Calculated properties

PBEsol on HSE06 geometries gives Cl on O's site next to La on Zr's site in monoclinic ZrO2 (P21/c) (charge +1, spin 1/2, on the O site with 3 Zr at a mean 2.09 Å, about C1 symmetry, nucleus: O with 3 Zr at 2.22 to 2.32 Å and 1 Cl at 2.35 Å, with the most spin) (remark: this charge is never the stable one) an isotropic hyperfine interaction with the oxygen-17 nucleus of -26.9 MHz, a ¹⁷O anisotropic HFCC A$_{aniso}$ (A∥ = A$_{iso}$ + 2A_aniso) of -86.6 MHz, a C$_{Q}$(¹⁷O) of -8.69 MHz and a spin-up minus spin-down electron count in the atom's Voronoi cell of 0.567 electrons.
DD-PBE0 on HSE06 geometries gives the (Hf$_{Al}$ + V$_{Al}$) complex in alpha-Al$_{2}$O$_{3}$ (R-3c) (charge 0, spin 1, about C1 symmetry, nucleus: O with 4 Al at 1.85 to 2.08 Å, 2.29 Å from the atom with the most spin) an isotropic hyperfine interaction with the oxygen-17 nucleus of -18.2 MHz, a ¹⁷O anisotropic HFCC A$_{aniso}$ (A∥ = A$_{iso}$ + 2A_aniso) of -11.0 MHz, a C$_{Q}$(¹⁷O) of 3.31 MHz and a spin-up minus spin-down electron count in the atom's Voronoi cell of 0.124 electrons.
HSE06 hybrid DFT gives C on O's site next to F on O's site in HfO2 (Pca21) (charge +2, spin 1/2, on the O site with 3 Hf at a mean 2.10 Å and the O site with 3 Hf at a mean 2.10 Å, about C1 symmetry, nucleus: O with 3 Hf at 2.04 to 2.12 Å, 2.71 Å from the atom with the most spin) (remark: the electron may be partly the host's own) an isotropic hyperfine interaction with the oxygen-17 nucleus of -7.42 MHz, a ¹⁷O anisotropic HFCC A$_{aniso}$ (A∥ = A$_{iso}$ + 2A_aniso) of -3.22 MHz, a C$_{Q}$(¹⁷O) of 1.89 MHz, an electric field gradient asymmetry parameter of 0.37, a spin-up minus spin-down electron count in the atom's Voronoi cell of 0.023 electrons and a local s-channel spin population (PAW-sphere projection) of 0.001 electrons.
DD-PBE0 on HSE06 geometries gives the (Sb$_{Sn}$ + Zn$_{Sn}$) complex in rutile SnO$_{2}$ (P4$_{2}$/mnm) (charge +1, spin 1, about C1 symmetry, nucleus: O with 2 Sn at 2.17 to 2.18 Å and 1 Zn at 2.22 Å, 2.9 Å from the atom with the most spin) an isotropic hyperfine interaction with the oxygen-17 nucleus of -24.6 MHz, a ¹⁷O anisotropic HFCC A$_{aniso}$ (A∥ = A$_{iso}$ + 2A_aniso) of -66.4 MHz, a C$_{Q}$(¹⁷O) of -13.7 MHz and a spin-up minus spin-down electron count in the atom's Voronoi cell of 0.923 electrons.
HSE06 hybrid DFT predicts that the Mn$_{Hf}$ defect in ordered Hf$_{0.5}$Zr$_{0.5}$O$_{2}$ (Pc) (polar orthorhombic phase, Hf and Zr in alternate (001) planes, charge -1, spin 2, about C1 symmetry, nucleus: O with 2 Zr at 1.97 to 2.09 Å and 1 Mn at 2.12 Å, 2.12 Å from the atom with the most spin) has an isotropic hyperfine interaction with the oxygen-17 nucleus of -13.3 MHz, a ¹⁷O anisotropic HFCC A$_{aniso}$ (A∥ = A$_{iso}$ + 2A_aniso) of -2.59 MHz, a C$_{Q}$(¹⁷O) of 1.34 MHz, an electric field gradient asymmetry parameter of 0.88, a spin-up minus spin-down electron count in the atom's Voronoi cell of 0.076 electrons and a local s-channel spin population (PAW-sphere projection) of 0.006 electrons.
DD-PBE0 on HSE06 geometries gives the (Li$_{Ga}$ + Zr$_{Ga}$) complex in beta-Ga$_{2}$O$_{3}$ (C2/m) (charge +1, spin 1, on the Ga site with 4 O at a mean 1.84 Å and the Ga site with 6 O at a mean 2.00 Å, about C1 symmetry, nucleus: O with 1 Li at 1.95 Å and 2 Ga at 2.01 to 2.02 Å, with the most spin) an isotropic hyperfine interaction with the oxygen-17 nucleus of -24.9 MHz, a ¹⁷O anisotropic HFCC A$_{aniso}$ (A∥ = A$_{iso}$ + 2A_aniso) of -67.5 MHz, a C$_{Q}$(¹⁷O) of -15.0 MHz and a spin-up minus spin-down electron count in the atom's Voronoi cell of 0.929 electrons.
HSE06 hybrid DFT gives the (As$_{Si}$ + Ga$_{Si}$) complex in alpha-quartz SiO$_{2}$ (charge +1, spin 1/2, about C1 symmetry, nucleus: O with 2 Si at 1.59 to 1.63 Å, 2.55 Å from the atom with the most spin) (remark: HSE06, which gave the structure, may spread the hole too far) an isotropic hyperfine interaction with the oxygen-17 nucleus of -10.2 MHz, a ¹⁷O anisotropic HFCC A$_{aniso}$ (A∥ = A$_{iso}$ + 2A_aniso) of -10.8 MHz, a C$_{Q}$(¹⁷O) of -4.95 MHz, an electric field gradient asymmetry parameter of 0.29, a spin-up minus spin-down electron count in the atom's Voronoi cell of 0.057 electrons and a local s-channel spin population (PAW-sphere projection) of 0.002 electrons.
PBEsol on HSE06 geometries gives Mn on Ti's site in tetragonal SrTiO3 (I4/mcm) (charge -1, spin 2, about C1 symmetry, nucleus: O with 1 Mn at 1.92 Å, 1 Ti at 1.96 Å and 4 Sr at 2.70 to 2.79 Å, 1.92 Å from the atom with the most spin) (remark: some of the distortion may be the host's own) an isotropic hyperfine interaction with the oxygen-17 nucleus of -0.36 MHz, a ¹⁷O anisotropic HFCC A$_{aniso}$ (A∥ = A$_{iso}$ + 2A_aniso) of 1.67 MHz, a C$_{Q}$(¹⁷O) of -2.92 MHz and a spin-up minus spin-down electron count in the atom's Voronoi cell of 0.043 electrons.
PBEsol on HSE06 geometries predicts that the (Al$_{Mg}$ + H$_{i}$) complex in MgO (charge +1, spin 1/2, about Cs symmetry, nucleus: O with 1 Al at 1.89 Å, 1 H at 1.98 Å and 5 Mg at 2.07 to 2.43 Å, 1.98 Å from the atom with the most spin) (remark: this charge is never the stable one) has an isotropic hyperfine interaction with the oxygen-17 nucleus of -84.6 MHz, a ¹⁷O anisotropic HFCC A$_{aniso}$ (A∥ = A$_{iso}$ + 2A_aniso) of -16.5 MHz, a C$_{Q}$(¹⁷O) of -1.40 MHz and a spin-up minus spin-down electron count in the atom's Voronoi cell of 0.103 electrons.
r²SCAN on HSE06 geometries predicts that the (F$_{O}$ + Si$_{Hf}$) complex in zircon-type HfSiO$_{4}$ (charge +2, spin 1/2, about C1 symmetry, nucleus: O with 1 Si at 1.64 Å and 2 Hf at 2.15 to 2.23 Å, 2.55 Å from the atom with the most spin) (remark: in a test radical the isotropic part was over 25% off the all-electron value) has an isotropic hyperfine interaction with the oxygen-17 nucleus of -19.6 MHz and a ¹⁷O anisotropic HFCC A$_{aniso}$ (A∥ = A$_{iso}$ + 2A_aniso) of -18.6 MHz.